Simulation summary

Ba₂Ag₄InSi₃ (space group #115) by DFT-r2SCAN => B0 64 GPa
InAl3BAs5 (space group R3m) by mTASK => strong-absorption edge at α = 10 × 10⁴ cm⁻¹ 2.947 eV, R(589 nm) 24.17 %, refractive index at 589 nm 2.931, imaginary refractive index (589 nm) 0.093, refractive index at 193 nm 2.361, imaginary refractive index (193 nm) 2.665
LaGaSn (space group #191) by SevenNet-0 (machine-learned potential) (remark: without LO-TO splitting) => highest-frequency Γ mode without LO–TO splitting 204 cm^-1
Tl₂MnSiTe₄ (space group #121) by HISS => V/N 31.9 Å3/atom
Ti₄NiGaN₂ (space group #187), -1.5% uniaxial strain along [1-100], other dimensions held by DFT (LDA) => density of states N(E) averaged over approximately EF ± 0.2 eV 0.727 states/eV per atom
C₂₂H₂₄Te₄ (space group #2) by rVV10 (remark: doubtful) => harmonic mean of the directional hole effective masses 3.232 mₑ
Co₂Pd₂Pt₃ (space group #44) by PET-OMat-S (machine-learned potential) => isotropic shear modulus μ (Hill approximation) 72.27 GPa, modulus of elasticity (Hill average) 191.8 GPa, Voigt-Reuss-Hill Poisson ratio ν_VRH 0.327, longitudinal wave speed cL in a polycrystal 4.309 km/s, transverse sound velocity vt of the polycrystalline aggregate 2.186 km/s, θD from elastic constants 300.1 K
ZrAuGa (space group #187) by AM05 (remark: doubtful: it relaxed to a cell whose proportions differ from the given one's by over 8%) => formation energy from the elements -0.65 eV/atom
Ge7Si2C3 (space group P3m1) by LAK => density of states N(E) averaged over approximately EF ± 0.4 eV 0.117 states/eV per atom
SrCuSe₂ (space group #123) by DFT (LDA) (remark: doubtful: it includes the strain energy of another functional's geometry) => formation energy from the elements -0.96 eV/atom
Zn₆TeS₅ (space group #157) by DFT (LDA) => C13 47.86 GPa, C33 144.6 GPa, C44 25.27 GPa, Voigt-Reuss-Hill Poisson ratio ν_VRH 0.325, longitudinal wave speed cL in a polycrystal 5.049 km/s, transverse sound velocity vt of the polycrystalline aggregate 2.573 km/s
Sc₄SbTe₄ (space group #87) by vdW-DF-C09 (remark: doubtful: it includes the strain energy of another functional's geometry) => formation energy from the elements -1.16 eV/atom
HfGe (space group Pnma), on the lattice of HfSi by PET-OMat-S (machine-learned potential) => isotropic shear modulus μ (Hill approximation) 71.94 GPa, modulus of elasticity (Hill average) 188.7 GPa, Voigt-Reuss-Hill Poisson ratio ν_VRH 0.311, longitudinal wave speed cL in a polycrystal 4.652 km/s, transverse sound velocity vt of the polycrystalline aggregate 2.434 km/s, θD from elastic constants 314.2 K
TaTiNb₅Pd (space group #71), +2.4% uniaxial strain along [100], other dimensions held by DFT-r2SCAN => density of states N(E) averaged over approximately EF ± 0.2 eV 1.320 states/eV per atom, energy difference ΔE with respect to the unstrained lattice 6.654 meV per atom, σ (uniaxial, tension positive) 5.238 GPa
AuGaSnSe₄ (space group #82) by GW (G0W0 from HSE06) => calculated electronic band gap 1.58 eV
PtTi (space group #62) by rVV10 (remark: doubtful: it includes the strain energy of another functional's geometry) => energy per atom referenced to the P213 structure -100.7 meV per atom